Simulation summary

Crystal  System  Method  Remark  Result
Au at the Cu(111)/TiN(111) coincidence interface with N-terminated TiN  one impurity atom per 0.66 nm², near-coincidence match of 4:3 surface cells, in-plane rotation 30°, misfit accommodated by straining TiN -2.4% and -2.4%  PBEsol  the same calculation in r2SCAN missed its lab check; an idealized interface, with no sites tried inside the TiN  Rice-Wang ΔW_sep per solute, solute retained on the cleaved Cu surface (< 0 embrittling) -0.54 eV
interstitial H at the coincidence interface of C54 TiSi2(001) with two sheets of graphene  one solute atom per 0.59 nm², matched at 1:4 surface cells, rotated by 0.1°, graphene strained by -2.8% and -3.4%, with a the shortest axis and c the longest  r2SCAN+rVV10  the same calculation in r2SCAN missed its lab check; an idealized interface, with no sites tried inside the graphene  strengthening/embrittling energy per solute atom in the Rice-Wang model (solute on the cleaved graphene face, embrittling when negative) 1.69 eV; change in the work of separation per area (solute on the graphene fracture surface) 0.46 J/m²
Ag at the Cu(111)/TaN(0001) coincidence interface with N-terminated WC-type TaN  one impurity atom per 0.66 nm², near-coincidence match of 4:3 surface cells, in-plane rotation 30°, misfit accommodated by straining TaN -0.6% and -0.6%  RPBE  the same calculation in r2SCAN missed its lab check; an idealized interface, with no sites tried inside the TaN; the fracture surfaces are metastable  Rice-Wang ΔW_sep per solute, solute retained on the cleaved Cu surface (< 0 embrittling) -0.41 eV
Ru at the coincidence interface of Cu(111) with β-Si3N4(0001)  one solute atom per 0.50 nm², matched at 9:1 surface cells, rotated by 0°, Si3N4 strained by -0.3% and -0.3%  PBEsol  the same calculation in r2SCAN missed its lab check; an idealized interface, with no sites tried inside the Si3N4; the conductor would break within itself first; the fracture surfaces are metastable; includes a transfer of charge that parted faces wouldn't have  free-surface minus interface segregation energy per solute atom (Rice-Wang, negative = embrittling), with the solute on the Si3N4 fracture surface 1.07 eV
interstitial N at the coincidence interface of Al3Sc(111) with Ti-terminated TiN(111)  one solute atom per 0.87 nm², matched at 1:4 surface cells, rotated by 0°, TiN strained by -3.4% and -3.4%  PBEsol  the same calculation in r2SCAN missed its lab check; an idealized interface, with no sites tried inside the TiN; the conductor would break within itself first  free-surface minus interface segregation energy per solute atom (Rice-Wang, negative = embrittling), with the solute on the Al3Sc fracture surface 0.55 eV
Cl substituting for Mo at the coincidence interface of tetragonal MoSi2(110) with Si-terminated 3C-SiC(111)  one solute atom per 0.71 nm², matched at 4:9 surface cells, rotated by 0.1°, SiC strained by -2% and -2.3%  PBEsol  the same calculation in r2SCAN missed its lab check; an idealized interface, with no sites tried inside the SiC  free-surface minus interface segregation energy per solute atom (Rice-Wang, negative = embrittling), with the solute on the MoSi2 fracture surface -2.70 eV
interstitial H at the metastable form of the coincidence interface of NiAl(110) with N-terminated wurtzite AlN(000-1)  one impurity atom per 0.93 nm², near-coincidence match of 8:11 surface cells, in-plane rotation 12.4°, misfit accommodated by straining AlN 3.7% and -2.7%  RPBE  the same calculation in r2SCAN missed its lab check; an idealized interface, with no sites tried inside the AlN; the clean interface may be only metastable; the conductor would break within itself first; the fracture surfaces are metastable  free-surface minus interface segregation energy per solute atom (Rice-Wang, negative = embrittling), with the solute on the NiAl fracture surface -0.64 eV
Co at the Ru(0001)/β-Si3N4(0001) coincidence interface  one impurity atom per 1.58 nm², near-coincidence match of 25:3 surface cells, in-plane rotation 30°, misfit accommodated by straining Si3N4 2.6% and 2.6%  r2SCAN  this method missed its lab check; an idealized interface, with no sites tried inside the Si3N4  Rice-Wang ΔW_sep per solute, solute retained on the cleaved Ru surface (< 0 embrittling) 0.18 eV; change in work of separation per unit area (solute on the Ru fracture surface) 0.02 J m-2
substitutional Ti on the Al site at the Σ3 (111)[1-10] symmetric tilt grain boundary of CsCl-type NiAl  1 solute atom per 0.57 nm²  RPBE  not checked against measurements  ΔW_sep per solute atom (Rice-Wang), solute at the most stable site of either fracture surface, negative for embrittlement -0.06 eV
Co at the coincidence interface of Ru(0001) with bcc Ta(110)  one solute atom per 0.76 nm², matched at 6:5 surface cells, rotated by 19.5°, Ta strained by 0.2% and -1.8%  RPBE  the same calculation in r2SCAN missed its lab check; an idealized interface, with no sites tried inside the Ta; the conductor would break within itself first  Rice-Wang ΔW_sep per solute, solute retained on the cleaved Ta surface (< 0 embrittling) -0.11 eV
As substituting for Si at the coincidence interface of B20 CoSi(001) with Ta-terminated WC-type TaN(0001)  one impurity atom per 1.54 nm², near-coincidence match of 8:21 surface cells, in-plane rotation 0°, misfit accommodated by straining TaN -0.5% and -1.5%  RPBE  the same calculation in r2SCAN missed its lab check; an idealized interface, with no sites tried inside the TaN; the interface was relaxed in a higher electronic state; the host has moments that may be an artifact; the conductor would break within itself first  free-surface minus interface segregation energy per solute atom (Rice-Wang, negative = embrittling), with the solute on the CoSi fracture surface -0.99 eV
Si segregated at the Σ9 (221)[1-10] symmetric tilt grain boundary in fcc Rh  1 solute atom per 0.87 nm²  PBEsol  only its sign in r2SCAN was checked against measurements  ΔW_sep per solute atom (Rice-Wang), solute at the most stable site of either fracture surface, negative for embrittlement -0.44 eV
B at the Σ11 (113)[1-10] symmetric tilt grain boundary of fcc Cu  1 solute atom per 0.85 nm²  PBEsol  only its sign in r2SCAN was checked against measurements  free-surface minus interface segregation energy per solute atom (Rice-Wang, negative = embrittling), with the solute at its as-cleaved surface site 0.42 eV
hydrogen interstitial at the coincident-site interface joining B20 CoSi(001) to the Ti-terminated TiN(111) face  one impurity atom per 1.15 nm², near-coincidence match of 6:15 surface cells, in-plane rotation 0°, misfit accommodated by straining TiN 1.5% and -2.4%  r2SCAN  this method missed its lab check; an idealized interface, with no sites tried inside the TiN; the host has moments that may be an artifact; the interface was relaxed in a higher electronic state; the conductor would break within itself first  free-surface minus interface segregation energy per solute atom (Rice-Wang, negative = embrittling), with the solute on the TiN fracture surface -1.16 eV; change in Griffith work of interfacial separation due to the solute, per unit area, solute on the TiN free surface after cleavage -0.16 J m-2
Nb at the Σ19 (116)[1-10] symmetric tilt grain boundary in bcc Mo  one solute atom per 0.61 nm²  RPBE  only its sign in r2SCAN was checked against measurements  free-surface minus interface segregation energy per solute atom (Rice-Wang, negative = embrittling), with the solute at its as-cleaved surface site 0.37 eV
S on the Al sublattice at the metastable structure of the Σ5 (310)[001] symmetric tilt boundary in θ-CuAl2  1 solute atom per 0.91 nm²  PBEsol  not checked against measurements  free-surface minus interface segregation energy per solute atom (Rice-Wang, negative = embrittling), with the solute at its as-cleaved surface site 0.19 eV